Computed values

Compound	Case	Theory	Remark	Result
IrF<sub>6</sub>* dissociation to IrF<sub>5</sub>* and F* on the Al/Ir-terminated IrAl(110) surface at a preadsorbed CH<sub>3</sub>CH(CH<sub>2</sub>)CH<sub>3</sub> coverage of 2.9 nm⁻²	in-plane cell area 1.02 nm²	harmonic transition-state theory on RPBE//rev-vdW-DF2	may be too fast, as any rise to the separated fragments isn't counted	log10 of the forward rate coefficient in s⁻¹ at 200 °C 11.1; log10 of the forward rate coefficient in s⁻¹ at 300 °C 11.4; log10 of the forward rate coefficient in s⁻¹ at 400 °C 11.6
diffusion of Bi along the Σ11 (113)[1-10] symmetric tilt GB in fcc Ir	-	r2SCAN	this method missed its lab check	Q = E<sub>f</sub> + E<sub>m</sub> along [1-10] (E<sub>f</sub> = 0 if no defect must form) 2.66 eV; Q = E<sub>f</sub> + E<sub>m</sub> along [33-2] (E<sub>f</sub> = 0 if no defect must form) 3.51 eV; minimum activation energy over directions, referenced to bulk diffusion -0.83 eV; Q<sub>gb</sub> − Q<sub>v</sub> + E<sub>seg</sub> (minimum over directions, E<sub>seg</sub> < 0 for segregation) -1.80 eV
Na adatom on Rh(110)	-	transition-state theory on PBEsol	the same calculation in r2SCAN+rVV10 missed its lab check on barriers; only a scale, as the barrier is under 3 kT	single-path hopping rate in the most favourable direction at 250 °C 1.8e+11 s⁻¹; single-path hopping rate in the most favourable direction at 400 °C 3e+11 s⁻¹
amorphous Ga-Zn-O with Ga:Zn = 1:5	O atom (neighbours Zn at 1.86 Å (which has 3 O), Zn at 1.99 Å (4 O), Zn at 2.05 Å (4 O), Zn at 2.08 Å (5 O); 4.0 Å from the defect) at interstitial H (charge -1; as H on metal; nearest metals Zn at 1.6 Å, Zn at 1.7 Å, Zn at 3.1 Å, Zn at 3.5 Å and Ga at 3.5 Å)	r2SCAN	such values missed their lab check; a learned potential made the glass; usually not the lowest form at this charge; includes a lasting rearrangement of the glass	C_Q(¹⁷O) -2.79 MHz; asymmetry η<sub>Q</sub> of the quadrupole coupling tensor 0.66